Computed values

ZrCo2P2 (P-3m1); LAK; density of states N(E) averaged over approximately EF ± 0.2 eV 0.816 states/eV per atom
Ni3SnN (Pm-3m); HISS (remark: doubtful: the k-mesh, or the interpolation on it, may be too coarse); density of states N(E) averaged over approximately EF ± 0.2 eV 0.389 states/eV per atom
LuCo2Ge2 (I4/mmm), under uniaxial strain of -3% in the [001] direction; DFT (PBEsol); density of states N(E) averaged over approximately EF ± 0.2 eV 0.715 states/eV per atom; strain-induced change in total energy 6.948 meV atom⁻¹; uniaxial stress (tension positive) -4.765 GPa
TiTaAu (P4/nmm); SCAN; density of states N(E) averaged over approximately EF ± 0.2 eV 0.824 states/eV per atom
VSn2S3Se3 (R3); DFT-LDA; density of states N(E) averaged over approximately EF ± 0.2 eV 0.307 states/eV per atom
BaPt2Li4 (I4/mmm); HSE03; density of states N(E) averaged over approximately EF ± 0.2 eV 0.419 states/eV per atom
Pb4HgS3Se2 (I4mm); r²SCAN-L; density of states N(E) averaged over approximately EF ± 0.2 eV 0.063 states/eV per atom
AuInTe4 (C2/m); HSE06 hybrid DFT; density of states N(E) averaged over approximately EF ± 0.2 eV 0.101 states/eV per atom
ScPd2Zn2 (P-3m1); DFT (PBEsol); density of states N(E) averaged over approximately EF ± 0.2 eV 0.503 states/eV per atom; direction-averaged Drude plasma frequency 5.252 eV; free-carrier plasma energy in the ab plane 5.252 eV; Drude plasma frequency for light polarized along c 5.252 eV; directionally averaged resistivity–mean free path product 11.31 10⁻¹⁶ Ω m²; resistivity–mean free path product in the basal plane 11.46 10⁻¹⁶ Ω m²
IrAl5 (Pmmm); mBEEF; density of states N(E) averaged over approximately EF ± 0.2 eV 0.354 states/eV per atom
NiSn4 (I4/mmm), biaxial ε∥ = -2.4%, (001) plane; DFT (PBEsol); density of states N(E) averaged over approximately EF ± 0.2 eV 0.441 states/eV per atom; mean biaxial stress (tension positive) -4.529 GPa
Ti3MoSi2 (Fmm2), under uniaxial strain of +2% in the [010] direction; MS-B86bl; density of states N(E) averaged over approximately EF ± 0.2 eV 0.778 states/eV per atom; strain-induced change in total energy 5.258 meV atom⁻¹; uniaxial stress (tension positive) 5.519 GPa
AgInSn2 (P4/mmm); HSE06 hybrid DFT; density of states N(E) averaged over approximately EF ± 0.2 eV 0.324 states/eV per atom; Fermi-surface average of vF 10.46 10⁵ m/s
Ni2Cd3 (P-3m1); MS-B86bl; density of states N(E) averaged over approximately EF ± 0.2 eV 0.587 states/eV per atom
TiNbZn2 (P4/mmm), under uniaxial strain of +2% in the [100] direction; HSE12; density of states N(E) averaged over approximately EF ± 0.2 eV 0.421 states/eV per atom; Fermi-surface average of vF 5.738 10⁵ m/s; strain-induced change in total energy 2.894 meV atom⁻¹; uniaxial stress (tension positive) 3.069 GPa
CaCd5 (P6/mmm), fixed CaAu5 cell; r2SCAN meta-GGA; density of states N(E) averaged over approximately EF ± 0.2 eV 0.319 states/eV per atom; direction-averaged Drude plasma frequency 5.877 eV; free-carrier plasma energy in the ab plane 5.544 eV; Drude plasma frequency for light polarized along c 6.492 eV; directionally averaged resistivity–mean free path product 13.99 10⁻¹⁶ Ω m²; resistivity–mean free path product in the basal plane 14.80 10⁻¹⁶ Ω m²